Calculated properties

## FeAl5 in No. 11, neutral native Fe interstitial, supercell of 36 atoms
r²SCAN results
DOS within ~0.4 eV of EF: 0.385 states/eV per atom

## Pd2CoNiSn8 in No. 139
vdW-DF-cx results
DOS within ~0.4 eV of EF: 0.432 states/eV per atom

## Ba8AuAg3 in No. 166, neutral missing Ag atom, supercell of 24 atoms
HSE06 results
DOS within ~0.4 eV of EF: 0.941 states/eV per atom

## BaSi2 in No. 166, Sr atom occupying a Ba lattice site, sublattice concentration 1/8
HSEsol results
DOS within ~0.4 eV of EF: 0.214 states/eV per atom

## Sc3Pt2Al in No. 12
PBEsol results
DOS within ~0.4 eV of EF: 0.626 states/eV per atom

## Hf3ZrTiN5 in No. 160, Se atom occupying a N lattice site (site 2 of 5), sublattice concentration 1/20
r2SCAN+rVV10+SOC results
DOS within ~0.4 eV of EF: 0.328 states/eV per atom

## La3Rh2In3 in No. 2, neutral missing La atom (14-fold site), supercell of 32 atoms
vdW-DF2 results
DOS within ~0.4 eV of EF: 0.637 states/eV per atom

## HfZr4CN4 in No. 107
HSEsol results
remark: doubtful
DOS within ~0.4 eV of EF: 0.227 states/eV per atom

## ScZrSnC in No. 187, neutral native Sn interstitial, supercell of 32 atoms
HSE06 results
DOS within ~0.4 eV of EF: 0.292 states/eV per atom

## CaPt4Si2 in No. 136, neutral native Si interstitial, supercell of 28 atoms
AM05 results
DOS within ~0.4 eV of EF: 0.355 states/eV per atom

## SrInB2O6 in No. 148, Pb atom occupying an In lattice site, sublattice concentration 1/4
optPBE-vdW results
DOS within ~0.4 eV of EF: 0.429 states/eV per atom

## Rh2AgAu3Zn6 in No. 107
PBEsol results
DOS within ~0.4 eV of EF: 0.266 states/eV per atom
Hill-averaged shear modulus GH: 42.02 GPa
E_Hill: 115.2 GPa
highest phonon frequency at q = 0 for the cell used in the calculation: 241.8 cm^-1
formation energy referenced to the P4/mmm phases of RhAu2Zn3 and RhAg2Zn3: -7.103 meV atom⁻¹
VRH Poisson's ratio: 0.371

## SrLaAuIn in F-43m
r2SCAN+SOC results
DOS within ~0.4 eV of EF: 0.630 states/eV per atom

## ZrCu3 in No. 12, neutral missing Cu atom (site 2 of 3), supercell of 36 atoms
vdW-DF-C09 results
DOS within ~0.4 eV of EF: 0.879 states/eV per atom

## MgV2O4 in No. 141
r2SCAN+D3(BJ) results
remark: not the ground state; doubtful: the cell's symmetry or starting geometry may have kept it from a lower structure
DOS within ~0.4 eV of EF: 0.510 states/eV per atom

## Ta4VMoC4 in P-1, neutral Ta vacancy (site 1 of 2), 30-atom cell
BEEF-vdW results
DOS within ~0.4 eV of EF: 0.436 states/eV per atom